Computed values

Within RPA@r2SCAN, rhombohedral HfTiFe3As2 [R3m, No. 160] ((1+1) SL) is found to have a formation energy per atom of -0.46 eV atom⁻¹.
rhombohedral Ga2AlInO4 [R-3m, No. 166] ((2+2) SL) was studied in r2SCAN, where its formation energy per atom equals -1.80 eV atom⁻¹.
monoclinic Cu2AlGaTe4 [Pc, No. 7] ((2+2) SL) was studied in PET-MAD-S 1.6 (machine-learned potential), where its formation energy per atom equals -0.40 eV atom⁻¹.
Au3PdIn [P3m1] was studied in PBEsol, where its formation energy per atom equals -0.08 eV atom⁻¹.
Within MACE-MPA-0 (machine-learned potential), YSc2Pd3 [P4/mmm] is found to have a formation energy per atom of -0.89 eV atom⁻¹.
monoclinic In4HgSeTe2 [P2/m, No. 10] was studied in LDA (remark: doubtful: it includes the strain energy of another functional's geometry), where its formation energy per atom equals -0.27 eV atom⁻¹.
Within r2SCAN, tetragonal In2Al2PNSb2 [P-4m2, No. 115] ((2+2) SL) is found to have a formation energy per atom of -0.14 eV atom⁻¹.
trigonal Cu3Ru3Ir2 [P-3m1, No. 164] ((2+2) SL) was studied in PET-OMAD-S (machine-learned potential), where its formation energy per atom equals 0.11 eV atom⁻¹.
Within PBEsol, hexagonal Nb2Ir2SiGe [P-6m2, No. 187] is found to have a formation energy per atom of -0.69 eV atom⁻¹.
Within optB88-vdW, orthorhombic Rh4CuAl3 [Pmmm, No. 47] (remark: doubtful: it includes the strain energy of another functional's geometry) is found to have a formation energy per atom of -0.83 eV atom⁻¹.
Within r2SCAN+SOC, tetragonal PtAlIn [P4/nmm, No. 129] ((1+1) SL) is found to have a formation energy per atom of -0.76 eV atom⁻¹.
Within HSE06, hexagonal Hf4AgHgN2 [P-6m2, No. 187] ((1+1) SL) is found to have a formation energy per atom of -0.96 eV atom⁻¹.
Sn2Bi2Te3Se3 [Pm] (1 + 1 superlattice) was studied in MS-B86bl (remark: doubtful: it includes the strain energy of another functional's geometry), where its formation energy per atom equals -0.21 eV atom⁻¹.
Within HSE06, monoclinic YLuBi2O8 [C2, No. 5] ((1+1) SL) is found to have a formation energy per atom of -2.00 eV atom⁻¹.
Within SOGGA, orthorhombic Ge2AsP [Aem2, No. 39] ((2+2) SL) is found to have a formation energy per atom of -0.01 eV atom⁻¹.
BaGaBi [P3m1] was studied in RPA@r2SCAN, where its formation energy per atom equals -0.71 eV atom⁻¹.
tetragonal AlGaSnBi2 [P4/nmm, No. 129] ((1+1) SL) was studied in HSE06 (remark: doubtful: it includes the strain energy of another functional's geometry), where its formation energy per atom equals 0.19 eV atom⁻¹.
Within PBEsol, orthorhombic InGaBiAs [Pmm2, No. 25] ((3+3) SL) is found to have a formation energy per atom of -0.04 eV atom⁻¹.
Cs2BaSrSb2 [Pmma] (2 + 2 superlattice) was studied in PET-OMAD-S (machine-learned potential), where its formation energy per atom equals -0.79 eV atom⁻¹.
tetragonal TaCo3 [I4/mmm, No. 139] was studied in MACE-MPA-0 (machine-learned potential), where its formation energy per atom equals -0.18 eV atom⁻¹.
MnSe [P63/mmc] was studied in r2SCAN (remark: not the ground state; doubtful: it relaxed to a cell whose proportions differ from the given one's by over 8%), where its formation energy per atom equals -0.81 eV atom⁻¹. When MnSe (Fm-3m) is measured, the formation enthalpy is -172 kJ/mol.
Within rSCAN, tetragonal CuScS2 [I-42d, No. 122] (remark: doubtful: it includes the strain energy of another functional's geometry) is found to have a formation energy per atom of -1.37 eV atom⁻¹.
trigonal Pd2CuNiIn4Bi2 [P3m1, No. 156] ((1+1) SL) was studied in MACE-MPA-0 (machine-learned potential), where its formation energy per atom equals -0.16 eV atom⁻¹.
orthorhombic NbPtSi [Pnma, No. 62] was studied in PBEsol, where its formation energy per atom equals -0.87 eV atom⁻¹.